Simulation summary

gas-phase protonolysis Rh(Me-amd)(CO)2 + HCOOH → Rh(HCOO)(CO)2 + HMe-amd, HMe-amd: N,N'-dimethylacetamidine, Me-amd: N,N'-dimethylacetamidinate by transition-state theory with Eckart tunneling on PW6B95-D3(BJ)//ωB97X-D3(BJ) (remark: the same calculation in ωB97M-V missed its lab check on rates; overstated, as the saddle lies below the reactants) -> log10 of the rate constant in cm³ molecule⁻¹ s⁻¹ (200 °C, high-pressure limit) -16.9
the gas-phase abstraction Ir(Me-amd)(CO)2 + H → Ir(CH3NC(CH3)NCH2)(CO)2 + H2, Me-amd: N,N'-dimethylacetamidinate by transition-state theory with Eckart tunneling on PBE0-D3(BJ)//ωB97X-D3(BJ) (remark: not checked against measurements) -> log10 of the rate constant in cm³ molecule⁻¹ s⁻¹ (100 °C, high-pressure limit) -11.0, log10 of the rate constant in cm³ molecule⁻¹ s⁻¹ (200 °C, high-pressure limit) -10.9, log10 of the rate constant in cm³ molecule⁻¹ s⁻¹ (300 °C, high-pressure limit) -10.8, log10 of the rate constant in cm³ molecule⁻¹ s⁻¹ (400 °C, high-pressure limit) -10.7
the gas-phase abstraction Ni(Me-amd)2 + CH3 → Ni(CH3NC(CH3)NCH2)(Me-amd) + CH4, Me-amd: N,N'-dimethylacetamidinate by transition-state theory with Eckart tunneling on PBE0-D3(BJ)//ωB97X-D3(BJ) (remark: not checked against measurements) -> log10 of the rate constant in cm³ molecule⁻¹ s⁻¹ (100 °C, high-pressure limit) -14.2, log10 of the rate constant in cm³ molecule⁻¹ s⁻¹ (200 °C, high-pressure limit) -13.9, log10 of the rate constant in cm³ molecule⁻¹ s⁻¹ (300 °C, high-pressure limit) -13.7, log10 of the rate constant in cm³ molecule⁻¹ s⁻¹ (400 °C, high-pressure limit) -13.5
the gas-phase protolysis NbCl2F3 + HCl → NbCl3F2 + HF by transition-state theory with Eckart tunneling on ωB97M-V//ωB97X-D3(BJ) (remark: this method missed its lab check on rates) -> log10 of the rate constant in cm³ molecule⁻¹ s⁻¹ (100 °C, high-pressure limit) -17.9, log10 of the rate constant in cm³ molecule⁻¹ s⁻¹ (200 °C, high-pressure limit) -16.9, log10 of the rate constant in cm³ molecule⁻¹ s⁻¹ (300 °C, high-pressure limit) -16.3, log10 of the rate constant in cm³ molecule⁻¹ s⁻¹ (400 °C, high-pressure limit) -15.8
the gas-phase abstraction TiF4 + GeH3 → TiF3 + GeH3F by transition-state theory with Eckart tunneling on r2SCAN-D4//ωB97X-D3(BJ) (remark: not checked against measurements) -> log10 of the rate constant in cm³ molecule⁻¹ s⁻¹ (100 °C, high-pressure limit) -18.1, log10 of the rate constant in cm³ molecule⁻¹ s⁻¹ (200 °C, high-pressure limit) -16.9, log10 of the rate constant in cm³ molecule⁻¹ s⁻¹ (300 °C, high-pressure limit) -16.1, log10 of the rate constant in cm³ molecule⁻¹ s⁻¹ (400 °C, high-pressure limit) -15.6
homogeneous gas-phase protolytic reaction between Al(CH3)2(NH2) and NH3 producing Al(CH3)(NH2)2 and CH4 by transition-state theory with Eckart tunneling on PBE0-D3(BJ)//ωB97X-D3(BJ) (remark: the same calculation in ωB97M-V missed its lab check on rates) -> log10 of the rate constant in cm³ molecule⁻¹ s⁻¹ (100 °C, high-pressure limit) -16.4, log10 of the rate constant in cm³ molecule⁻¹ s⁻¹ (200 °C, high-pressure limit) -15.7, log10 of the rate constant in cm³ molecule⁻¹ s⁻¹ (300 °C, high-pressure limit) -15.2, log10 of the rate constant in cm³ molecule⁻¹ s⁻¹ (400 °C, high-pressure limit) -14.7
the gas-phase protolysis MoCl5 + PH3 → Mo(PH2)Cl4 + HCl by transition-state theory with Eckart tunneling on PW6B95-D3(BJ)//ωB97X-D3(BJ) (remark: the same calculation in ωB97M-V missed its lab check on rates) -> log10 of the rate constant in cm³ molecule⁻¹ s⁻¹ (100 °C, high-pressure limit) -21.6, log10 of the rate constant in cm³ molecule⁻¹ s⁻¹ (200 °C, high-pressure limit) -20.0, log10 of the rate constant in cm³ molecule⁻¹ s⁻¹ (300 °C, high-pressure limit) -18.9, log10 of the rate constant in cm³ molecule⁻¹ s⁻¹ (400 °C, high-pressure limit) -18.1
the gas-phase ligand exchange Ru(C2H5)Cp(CO)2 + GeH4 → RuHCp(CO)2 + GeH3CH2CH3 by transition-state theory with Eckart tunneling on ωB97M-V//ωB97X-D3(BJ) (remark: not checked against measurements; part of the path wasn't followed, so the barrier may be higher) -> log10 of the rate constant in cm³ molecule⁻¹ s⁻¹ (100 °C, high-pressure limit) -41.2, log10 of the rate constant in cm³ molecule⁻¹ s⁻¹ (200 °C, high-pressure limit) -35.3, log10 of the rate constant in cm³ molecule⁻¹ s⁻¹ (300 °C, high-pressure limit) -31.4, log10 of the rate constant in cm³ molecule⁻¹ s⁻¹ (400 °C, high-pressure limit) -28.7
gas-phase reaction Hf(MeCp)2(CH3)2 + cyclo[NHSiH2NHSiH2] → Hf(NHSiH2NHSiH2(cyclo[C(CH3)CHCHCHCH]))(MeCp)(CH3)2, second reactant: a molecular model of a silazane ring of two Si; surface modeled: silicon nitride by transition-state theory with Eckart tunneling on PW6B95-D3(BJ)//ωB97X-D3(BJ) (remark: not checked against measurements; a structure keeps a stray imaginary mode; a lower saddle may exist) -> log10 of the rate constant in cm³ molecule⁻¹ s⁻¹ (100 °C, high-pressure limit) -34.6, log10 of the rate constant in cm³ molecule⁻¹ s⁻¹ (200 °C, high-pressure limit) -30.8, log10 of the rate constant in cm³ molecule⁻¹ s⁻¹ (300 °C, high-pressure limit) -28.2, log10 of the rate constant in cm³ molecule⁻¹ s⁻¹ (400 °C, high-pressure limit) -26.4
gas-phase protolysis Ru(Me-amd)2(CO)2 + H2O2 → Ru(Me-amd)(OOH)(CO)2 + HMe-amd, HMe-amd: N,N'-dimethylacetamidine, Me-amd: N,N'-dimethylacetamidinate by transition-state theory with Eckart tunneling on r2SCAN-D4//ωB97X-D3(BJ) (remark: the same calculation in ωB97M-V missed its lab check on rates) -> log10 of the rate constant in cm³ molecule⁻¹ s⁻¹ (100 °C, high-pressure limit) -17.6, log10 of the rate constant in cm³ molecule⁻¹ s⁻¹ (200 °C, high-pressure limit) -17.0, log10 of the rate constant in cm³ molecule⁻¹ s⁻¹ (300 °C, high-pressure limit) -16.6, log10 of the rate constant in cm³ molecule⁻¹ s⁻¹ (400 °C, high-pressure limit) -16.3
homogeneous gas-phase protolytic reaction between NbCl5 and HBr producing NbBrCl4 and HCl by transition-state theory with Eckart tunneling on PW6B95-D3(BJ)//ωB97X-D3(BJ) (remark: the same calculation in ωB97M-V missed its lab check on rates) -> log10 of the rate constant in cm³ molecule⁻¹ s⁻¹ (100 °C, high-pressure limit) -15.9, log10 of the rate constant in cm³ molecule⁻¹ s⁻¹ (200 °C, high-pressure limit) -15.3, log10 of the rate constant in cm³ molecule⁻¹ s⁻¹ (300 °C, high-pressure limit) -14.8, log10 of the rate constant in cm³ molecule⁻¹ s⁻¹ (400 °C, high-pressure limit) -14.5
vapor-phase exchange reaction [Ti(N(CH3)2)4] + SiH2Cl2 → [TiH(N(CH3)2)3] + SiHCl2N(CH3)2 by transition-state theory with Eckart tunneling on ωB97M-V//ωB97X-D3(BJ) (remark: not checked against measurements) -> log10 of the rate constant in cm³ molecule⁻¹ s⁻¹ (100 °C, high-pressure limit) -19.8, log10 of the rate constant in cm³ molecule⁻¹ s⁻¹ (200 °C, high-pressure limit) -19.1, log10 of the rate constant in cm³ molecule⁻¹ s⁻¹ (300 °C, high-pressure limit) -18.7, log10 of the rate constant in cm³ molecule⁻¹ s⁻¹ (400 °C, high-pressure limit) -18.3
the gas-phase protolysis Al(N(CH3)2)3 + PH3 → Al(N(CH3)2)2(PH2) + HN(CH3)2 by transition-state theory with Eckart tunneling on PBE0-D3(BJ)//ωB97X-D3(BJ) (remark: the same calculation in ωB97M-V missed its lab check on rates) -> log10 of the rate constant in cm³ molecule⁻¹ s⁻¹ (100 °C, high-pressure limit) -19.0, log10 of the rate constant in cm³ molecule⁻¹ s⁻¹ (200 °C, high-pressure limit) -17.8, log10 of the rate constant in cm³ molecule⁻¹ s⁻¹ (300 °C, high-pressure limit) -16.9, log10 of the rate constant in cm³ molecule⁻¹ s⁻¹ (400 °C, high-pressure limit) -16.3
homogeneous gas-phase protolytic reaction between SiH2I2 and CH3SH producing SiHI2SCH3 and H2 by transition-state theory with Eckart tunneling on PW6B95-D3(BJ)//ωB97X-D3(BJ) (remark: the same calculation in ωB97M-V missed its lab check on rates) -> log10 of the rate constant in cm³ molecule⁻¹ s⁻¹ (100 °C, high-pressure limit) -36.2, log10 of the rate constant in cm³ molecule⁻¹ s⁻¹ (200 °C, high-pressure limit) -31.8, log10 of the rate constant in cm³ molecule⁻¹ s⁻¹ (300 °C, high-pressure limit) -28.8, log10 of the rate constant in cm³ molecule⁻¹ s⁻¹ (400 °C, high-pressure limit) -26.6
homogeneous gas-phase protolytic reaction between Pt(CH3)2(CO)2 and HCOOH producing Pt(HCOO)(CH3)(CO)2 and CH4 by transition-state theory with Eckart tunneling on PBE0-D3(BJ)//ωB97X-D3(BJ) (remark: the same calculation in ωB97M-V missed its lab check on rates) -> log10 of the rate constant in cm³ molecule⁻¹ s⁻¹ (100 °C, high-pressure limit) -29.5, log10 of the rate constant in cm³ molecule⁻¹ s⁻¹ (200 °C, high-pressure limit) -26.3, log10 of the rate constant in cm³ molecule⁻¹ s⁻¹ (300 °C, high-pressure limit) -24.3, log10 of the rate constant in cm³ molecule⁻¹ s⁻¹ (400 °C, high-pressure limit) -22.8
gas-phase protolysis Ni(Me-amd)2 + N2H4 → Ni(Me-amd)(NH2NH) + HMe-amd, HMe-amd: N,N'-dimethylacetamidine, Me-amd: N,N'-dimethylacetamidinate by transition-state theory with Eckart tunneling on r2SCAN-D4//ωB97X-D3(BJ) (remark: the same calculation in ωB97M-V missed its lab check on rates; overstated, as the saddle lies below the reactants) -> log10 of the rate constant in cm³ molecule⁻¹ s⁻¹ (100 °C, high-pressure limit) -11.9, log10 of the rate constant in cm³ molecule⁻¹ s⁻¹ (200 °C, high-pressure limit) -10.9, log10 of the rate constant in cm³ molecule⁻¹ s⁻¹ (300 °C, high-pressure limit) -10.7, log10 of the rate constant in cm³ molecule⁻¹ s⁻¹ (400 °C, high-pressure limit) -11.1